Calculated properties

## Tl2Pt3O4 (space group I4/mmm)
rev-vdW-DF2 results
net magnetic moment: 0.00 μB/atom

## hexagonal Li3Fe3GeAs2 (space group P-62m, No. 189)
r2SCAN results
net magnetic moment: 0.00 μB/atom

## ilmenite KSbO3
r2SCAN+rVV10 results
net magnetic moment: 0.00 μB/atom

## monoclinic Nd3Re2B10 (space group P2/m, No. 10)
PBE results
remark: 4f moments left out
net magnetic moment: 0.00 μB/atom

## hexagonal ZrMn6Sn4As2 (space group P6/mmm, No. 191)
r2SCAN results
net magnetic moment: 0.00 μB/atom

## trigonal NiIr5Si4 (space group P-3m1, No. 164)
r2SCAN results
net magnetic moment: 0.00 μB/atom

## MnFeTi2O6 (space group P1)
r2SCAN+U results
net magnetic moment: 0.00 μB/atom

## monoclinic Sc3Nb2N6 (space group C2/m, No. 12)
r2SCAN results
net magnetic moment: 0.00 μB/atom

## SrPdTl2 (space group Cmcm)
PBE results
net magnetic moment: 0.00 μB/atom

## tetragonal NaZn2InSe4 (space group I-4, No. 82)
r2SCAN results
net magnetic moment: 0.00 μB/atom

## tetragonal SrMn2Sb2 (space group I41md, No. 109)
HSE06 results
net magnetic moment: 0.00 μB/atom

## triclinic Nb3S5 (space group P1, No. 1)
PBE results
net magnetic moment: 0.00 μB/atom

## cubic IrO2 (space group Pa-3, No. 205)
PBE results
net magnetic moment: 0.00 μB/atom

## trigonal CuNBr (space group P-3m1, No. 164)
r2SCAN+D3 results
net magnetic moment: 0.00 μB/atom

## tetragonal KGa2Bi3 (space group P-421m, No. 113)
r2SCAN results
net magnetic moment: 0.00 μB/atom

## LaYCrN4 (space group Cmcm)
r2SCAN results
net magnetic moment: 0.00 μB/atom

## triclinic KFe4Nb3O12 (space group P1, No. 1)
r2SCAN+U results
net magnetic moment: 0.00 μB/atom

## tetragonal In4SnTeBr4 (space group P-4m2, No. 115)
HSEsol results
net magnetic moment: 0.00 μB/atom

## ZrNBr (space group Pmmn)
r2SCAN+D4 results
net magnetic moment: 0.00 μB/atom

## Np2Ru2Sn (space group P4/mbm)
r2SCAN results
net magnetic moment: 1.24 μB/atom

## tetragonal Sr2MnO3Cl (space group P4/nmm, No. 129)
PBE results
net magnetic moment: 0.57 μB/atom

## Mn3Cl2 (space group R-3m)
r2SCAN+rVV10 results
net magnetic moment: 1.00 μB/atom

## RbMo3O6S2 (space group C2/m)
r2SCAN results
net magnetic moment: 0.00 μB/atom

## tetragonal LiCo4Be2B (space group I4/mmm, No. 139)
r2SCAN results
net magnetic moment: 0.57 μB/atom

## BaCo2O4 (space group I-4)
r2SCAN+U results
net magnetic moment: 0.29 μB/atom

## orthorhombic W3B8 (space group Fmmm, No. 69)
r2SCAN results
net magnetic moment: 0.00 μB/atom

## tetragonal SrMnBiF (space group P4/nmm, No. 129)
r2SCAN results
net magnetic moment: 0.00 μB/atom

## CoFe2O2F4 (space group P21/c)
r2SCAN+U results
net magnetic moment: 0.00 μB/atom

## ArCsZnCl3 (space group Cc)
r2SCAN results
net magnetic moment: 0.00 μB/atom

## tetragonal BaGaCl5 (space group P4/nbm, No. 125)
PBE results
net magnetic moment: 0.00 μB/atom

## trigonal Li3Al3O2(CN2)4 (space group P-3m1, No. 164)
r2SCAN results
net magnetic moment: 0.00 μB/atom

## orthorhombic BaAu (space group Pnma, No. 62)
r2SCAN results
net magnetic moment: 0.00 μB/atom